Computed values

## SnPbSi₄Ge₆ [No. 1]
revTPSS results
remark: doubtful: it includes the strain energy of another functional's geometry
formation energy referenced to the Cm phases of SnSi₂Ge₃ and PbSi₂Ge₃: 1.373 meV atom⁻¹